Simulation summary

At the r2SCAN level, intermetallic TaVNi in Amm2 shows a computed band gap with spin-orbit coupling of 0.00 eV.

According to r2SCAN, intermetallic MgAu2ZnAl in P3m1 has a computed band gap with spin-orbit coupling of 0.00 eV.

According to r2SCAN, intermetallic FePt2Al4 in R-3m has a computed band gap with spin-orbit coupling of 0.00 eV.

According to r2SCAN, Pb4ZnTiNb2O12 in Pm has a computed band gap with spin-orbit coupling of 1.77 eV.